{"formula": "rock-salt strontium telluride", "sg": "Fm-3m, cubic", "case": "Te self-interstitial (Te_i), at the chemical potential limit most favorable to the defect", "xc": "r2SCAN+rVV10 with HSE06 band edges", "formation energy with Fermi level at valence band top (charge +2) [eV]": 1.83, "formation energy with Fermi level at valence band top (charge +1) [eV]": 1.80, "formation energy with Fermi level at valence band top (charge 0) [eV]": 2.12, "formation energy with Fermi level at valence band top (charge -1) [eV]": 5.03, "formation energy with Fermi level at valence band top (charge -2) [eV]": 7.60}
{"formula": "(310)-oriented CaPd3Ti4O12 surface", "sg": "Im-3, cubic", "case": "outermost layer O, subsurface 2 Ti (out of Pd2Ti2) and O, from the bulk band edges", "xc": "HSE06", "electron affinity [eV]": 3.9}
{"formula": "Cu2MoS4", "sg": "P-42m", "case": "N on S's site, in the growth that favours it most", "xc": "r2SCAN+rVV10 with HSE06 band edges", "formation energy with Fermi level in mid gap [eV]": 2.82}
{"formula": "Ir5Sn7", "sg": "I4mm", "case": "(101) surface, ending in half a plane of Sn over 2 Sn and Ir and, on the other side, ending in half a plane of Sn over Ir", "xc": "r2SCAN", "mean surface energy [J/m²]": 1.25, "mean tensile surface stress averaged over directions [N/m]": 1.0}
{"formula": "BaMoO3(SeO3)", "sg": "P21/c, monoclinic", "case": "substitutional Cl on the O site (ClO), reduced coordinates (0.49, 0.15, 0.33), position 4e", "xc": "r2SCAN with HSE06 band edges", "remark": "further charges may be stable", "transition level above valence band (+1/-1) [eV]": 2.99, "transition level below conduction band (+1/-1) [eV]": 1.43}
{"formula": "Ba(AsF6)2 (barium hexafluoroarsenate)", "sg": "P1, triclinic", "case": "F vacancy (VF), 1a site, fractional coordinates 0.89, 0.35, 0.21, growth limit where the defect forms most readily", "xc": "r2SCAN+rVV10 with HSE06 band edges", "formation energy with Fermi level in mid gap [eV]": 1.38}
{"formula": "(112)-oriented Sr2Pt3AuGa4 surface", "sg": "P-4m2, tetragonal", "case": "outermost layer PtGa, subsurface Sr2PtAuGa2", "xc": "r2SCAN", "outer atoms move out from slab middle (Ga) [Å]": -0.15, "outer atoms move out from slab middle (Pt) [Å]": -0.49}
{"formula": "Bi2Mo3O12", "sg": "P21/c", "case": "Bi on Mo's site, site 4e at 0.04 0.61 0.42, in the growth that favours it most", "xc": "r2SCAN with HSE06 band edges", "formation energy with Fermi level at valence band top (charge +2) [eV]": 3.47, "formation energy with Fermi level at valence band top (charge 0) [eV]": 4.33, "formation energy with Fermi level at valence band top (charge -1) [eV]": 5.22}
{"formula": "Ba2B2O5 (barium pyroborate)", "sg": "P21/c, monoclinic", "case": "(001) slab, outermost layer a half layer of O, subsurface BO, B, BaO2, Ba, O, O, Ba, BaO2, B, BO, 2 O and BO", "xc": "r2SCAN", "outer atoms move out from slab middle (O) [Å]": -1.11}
{"formula": "AgCrP2Se6", "sg": "C2", "xc": "HSE06", "calculated layer band gap [eV]": 1.78}
{"formula": "InAl3P4", "sg": "P-43m", "case": "Al and In on each other's sites, charge: 0", "xc": "r2SCAN", "energy to exchange two nearby atoms [eV]": -0.06}
{"formula": "BeSiP2", "sg": "I-42d, tetragonal", "case": "substitutional Al on the Be site (AlBe), at the chemical potential limit most favorable to the defect", "xc": "r2SCAN with HSE06 band edges", "formation energy with Fermi level in mid gap [eV]": 0.07}
{"formula": "CuAu-ordered Ga0.5Al0.5N", "sg": "P-4m2, tetragonal", "case": "N vacancy (VN)", "xc": "DD-RSH-CAM", "transition level above valence band (0/-1) [eV]": 4.53, "transition level below conduction band (0/-1) [eV]": 0.27}
{"formula": "Zr3SiO8", "sg": "I-42m", "case": "Si on Zr's site, site 4d at 0 0.5 0.25, in the growth that favours it most", "xc": "r2SCAN with HSE06 band edges", "formation energy with Fermi level in mid gap [eV]": 1.44}
{"formula": "GaSbP (P content 75.6%)", "sg": "F-43m, cubic", "case": "configurationally random alloy", "xc": "r2SCAN+rVV10", "mean nearest neighbour distances (Ga–Sb) [Å]": 2.58, "mean nearest neighbour distances (Ga–P) [Å]": 2.38}
{"formula": "CuInSeS", "sg": "Cc", "case": "In vacancy", "xc": "HSE06", "transition level above valence band (+1/-1) [eV]": 0.07, "transition level below conduction band (+1/-1) [eV]": 0.93}